{"compound": "MgFeO3", "space_group": "R-3", "system": "+1% uniaxial strain along [0001]", "method": "PET-OMat-S (machine-learned potential)", "strain energy per atom [meV per atom]": 0.591, "σ (uniaxial, tension positive) [GPa]": 1.791}
{"compound": "Ag2NiPd", "space_group": "Pmmm", "system": "(010) biaxial strain, ε = +1.6%", "method": "EAM (force field)", "strain energy per atom [meV per atom]": 2.440, "direction-averaged in-plane stress σip (positive for tension) [GPa]": 1.530}
{"compound": "InSbSeTe2", "system": "sheet, isotropic in-plane strain of -0.5%", "method": "PBE", "strain energy per atom [meV per atom]": 0.556, "mean in-plane 2D stress (positive = tensile) [N/m]": -0.399}
{"compound": "FeCdIn8", "space_group": "C222", "system": "+5.4% shear strain between [010] and [100]", "method": "MACE-MPA-0 (machine-learned potential)", "strain energy per atom [meV per atom]": 0.910, "stress in shear [GPa]": 0.194}
{"compound": "α-quartz SiO2", "space_group": "P3221", "system": "+3% uniaxial deformation along [1-100], cell otherwise fixed", "method": "non-SCC DFTB (tight binding)", "strain energy per atom [meV per atom]": 2.675, "σ (uniaxial, tension positive) [GPa]": 2.429}
{"compound": "WSnNa6O8", "space_group": "P2", "system": "+2.4% (001) biaxial strain, out-of-plane dimension fixed", "method": "PET-MAD-S 1.6 (machine-learned potential)", "strain energy per atom [meV per atom]": 8.039, "direction-averaged in-plane stress σip (positive for tension) [GPa]": 4.177}
{"compound": "Ge5Si11", "space_group": "Pm", "system": "(001) biaxial strain, ε = +0.5%", "method": "MACE-MPA-0 (machine-learned potential)", "strain energy per atom [meV per atom]": 0.597, "direction-averaged in-plane stress σip (positive for tension) [GPa]": 0.900}
{"compound": "GeSi5N8", "space_group": "I-4", "system": "(001) biaxial strain, ε = +0.8%", "method": "GFN1-xTB (tight binding)", "strain energy per atom [meV per atom]": 1.248, "direction-averaged in-plane stress σip (positive for tension) [GPa]": 2.349}
{"compound": "GaScMgO4", "space_group": "R3m", "system": "(0001) biaxial strain, ε = -0.8%", "method": "PET-OMAD-S (machine-learned potential)", "strain energy per atom [meV per atom]": 1.303, "direction-averaged in-plane stress σip (positive for tension) [GPa]": -2.353}
{"compound": "TaNb2CN2", "space_group": "P-6m2", "system": "+3% biaxial strain in the (0001) plane", "method": "PET-MAD-S 1.6 (machine-learned potential)", "strain energy per atom [meV per atom]": 37.74, "direction-averaged in-plane stress σip (positive for tension) [GPa]": 17.27}
{"compound": "NbTa3N4O4", "space_group": "Cm", "system": "(001) biaxial strain, ε = +3%", "method": "vdW-DF-C09", "strain energy per atom [meV per atom]": 34.01, "direction-averaged in-plane stress σip (positive for tension) [GPa]": 12.95}
{"compound": "wurtzite AlN", "space_group": "P63mc", "system": "+3.6% biaxial strain in the (0001) plane, other dimensions held", "method": "PBEsol", "strain energy per atom [meV per atom]": 40.19, "direction-averaged in-plane stress σip (positive for tension) [GPa]": 15.85}
{"compound": "Co4GeSi3", "space_group": "R3", "system": "-2.25% (0001) biaxial strain, out-of-plane dimension fixed", "method": "GFN1-xTB (tight binding)", "strain energy per atom [meV per atom]": 16.98, "direction-averaged in-plane stress σip (positive for tension) [GPa]": -11.20}
{"compound": "TlSbPF", "space_group": "R3m", "system": "[1-100] axis strained uniaxially by -1.5%", "method": "LDA", "remark": "doubtful: it relaxed to a cell whose proportions differ from the given one's by over 8%", "strain energy per atom [meV per atom]": 0.595, "σ (uniaxial, tension positive) [GPa]": -0.583}
{"compound": "HgCd2SeTe2", "space_group": "P3m1", "system": "+1.5% (0001) biaxial strain, out-of-plane dimension fixed", "method": "PBEsol", "strain energy per atom [meV per atom]": 3.988, "direction-averaged in-plane stress σip (positive for tension) [GPa]": 1.389}
{"compound": "GeSiN2O", "space_group": "P21", "system": "(010) biaxial strain, ε = +1.5%", "method": "PBEsol", "strain energy per atom [meV per atom]": 4.039, "direction-averaged in-plane stress σip (positive for tension) [GPa]": 3.728}
{"compound": "Ni2MnGa", "space_group": "I4/mmm", "system": "+1.5% uniaxial strain along [100]", "method": "MACE-MPA-0 (machine-learned potential)", "strain energy per atom [meV per atom]": 0.774, "σ (uniaxial, tension positive) [GPa]": 1.317}
{"compound": "Zn2HgMgTe4", "space_group": "P-4m2", "system": "[100] axis strained uniaxially by -0.75%", "method": "PET-OMat-S (machine-learned potential)", "strain energy per atom [meV per atom]": 0.240, "σ (uniaxial, tension positive) [GPa]": -0.330}
{"compound": "InCaRbP2", "space_group": "P-4m2", "system": "+2.4% (001) biaxial strain, out-of-plane dimension fixed", "method": "PBEsol", "strain energy per atom [meV per atom]": 7.904, "direction-averaged in-plane stress σip (positive for tension) [GPa]": 1.543}
{"compound": "Ni2MnCo2Fe5", "space_group": "P4/mmm", "system": "[100] axis strained uniaxially by -3%", "method": "CHGNet 0.3.0 (machine-learned potential)", "strain energy per atom [meV per atom]": -1.828, "σ (uniaxial, tension positive) [GPa]": 1.613}
{"compound": "In3Ni2", "space_group": "P-3m1", "system": "(11-20) biaxial strain, ε = +1%", "method": "LDA", "remark": "doubtful", "strain energy per atom [meV per atom]": 1.975}
{"compound": "HfSiO4", "space_group": "Cmmm", "system": "(001) biaxial strain, ε = -1.2%", "method": "PBE", "strain energy per atom [meV per atom]": 4.389, "direction-averaged in-plane stress σip (positive for tension) [GPa]": -5.502}
{"compound": "3C-SiC", "system": "+2.4% shear, axes [001] and [110]", "method": "B3LYP", "remark": "doubtful: it includes the strain energy of another functional's geometry", "strain energy per atom [meV per atom]": 4.820}
{"compound": "Ge3Si", "space_group": "P-6m2", "system": "+3% uniaxial deformation along [0001], cell otherwise fixed", "method": "PBEsol", "strain energy per atom [meV per atom]": 9.458, "σ (uniaxial, tension positive) [GPa]": 4.413}